formula  method  length of lattice vector a [Å]  experimental value
pyrochlore lutetium titanate  r2SCAN meta-GGA  9.999  a = 10.019 Å (cubic pyrochlore)